DFT results

Compound; Symmetry; System; Method; Result
V5Ga2Si; Fmmm; neutral Si vacancy, 32-atom cell; r²SCAN; DOS within ~0.4 eV of EF 0.646 states/eV per atom
CuAgAl2S2Te2; P1; -; HSE; atomic volume 24 Å3/atom
AgC₄N₃; Cm; Mg(Ag), substituted fraction x = 1/4; r²SCAN+D3(BJ); "unit cell dimension a 11.56 Å; unit-cell edge length b 7.756 Å; length of lattice vector c 6.072 Å; average of the 3 shortest interatomic distances from the doping site 2.102 Å; atomic volume change ΔΩ/Ω0 -4.868 %"
WCoNi₂(100) surface; I4/mmm; d_slab = 5.2 Å; r²SCAN-L; "DOS within ~0.2 eV of EF 0.851 states/eV per atom; spin polarization near the Fermi level -10.71 %; highest spin magnetic moment among all atomic sites 1.621 Bohr magnetons"
ordered AlP₀.₄As₀.₄Sb₀.₂(11-20) surface; R3m; d_slab = 6.0 Å; r²SCAN; E_surf 0.8 J/m²
YbNi2; Fd-3m; neutral Yb vacancy, 24-atom cell; HSE; "spin polarization near the Fermi level -43.42 %; total spin moment ms of the cell 7.444 Bohr magnetons; highest spin magnetic moment among all atomic sites 0.976 Bohr magnetons"
B4NP2As; Cm; (010) surface, 7.6 Å film; r²SCAN; E_surf 0.3 J/m²
LaCo₂SiP; I4mm; -; MACE-MPA-0 (machine-learned potential); compression modulus 115 GPa